Q: What does r²SCAN+rVV10 give for BaInBi in P3m1?
A: The density is 6.87 g/cm3 and the cohesive energy (E_coh) is 3.24 eV per atom.

Q: What does optB86b-vdW give for PbIBr2 in C2/m?
A: The density is 5.17 g/cm3 and the formation energy ΔEcp relative to the most competing phases is 52 meV atom⁻¹.

Q: What does r²SCAN+rVV10 give for LaNiSb in P63/mmc?
A: The density is 7.52 g/cm3, the formation energy ΔEcp relative to the most competing phases is 44 meV atom⁻¹, the cohesive energy (E_coh) is 4.95 eV per atom and the DOS at the Fermi level is 0.33 per eV per atom.

Task: estimate the r2SCAN result for MnSn in P6/mmm.
Answer: density 7.18 g/cm3, formation energy ΔEcp relative to the most competing phases 10 meV atom⁻¹, cohesive energy (E_coh) 3.29 eV per atom and DOS at the Fermi level 0.41 per eV per atom

Q: What does r²SCAN+rVV10 give for VSe5 in P-1?
A: The density is 5.29 g/cm3, the formation energy ΔEcp relative to the most competing phases is 125 meV atom⁻¹, the cohesive energy (E_coh) is 3.38 eV per atom and the DOS at the Fermi level is 0.10 per eV per atom.

Q: What does r2SCAN give for VS2I2 in P-1?
A: The density is 4.17 g/cm3, the formation energy ΔEcp relative to the most competing phases is 55 meV atom⁻¹ and the cohesive energy (E_coh) is 3.22 eV per atom.

Q: What does r²SCAN+rVV10 give for In5As3Se3 in Pmm2?
A: The density is 5.39 g/cm3, the formation energy ΔEcp relative to the most competing phases is 15 meV atom⁻¹ and the cohesive energy (E_coh) is 3.26 eV per atom.

Task: estimate the r²SCAN+rVV10 result for L12 ScIn3.
Answer: density 7.26 g/cm3, cohesive energy (E_coh) 3.45 eV per atom and DOS at the Fermi level 0.51 per eV per atom